Calculated properties

An Ag atom occupying an In lattice site (AgIn) in Ca₈PtIn₂ (#2) (1 out of 6) was studied in DFT (r2SCAN), where its a equals 5.405 Å, its lattice parameter b equals 7.208 Å, its length of lattice vector c equals 9.754 Å, its average distance from the dopant site to its 9 nearest neighbors equals 3.350 Å and its volume change per atom equals -0.265 %.
Within DFT (PBEsol), Co substituting for Fe in UFeAs2 (P4/nmm) (12.5% Co) is found to have an a of 3.933 Å, a length of lattice vector c of 8.581 Å, an average distance from the dopant site to its 4 nearest neighbors of 2.383 Å and a volume change per atom of 0.163 %.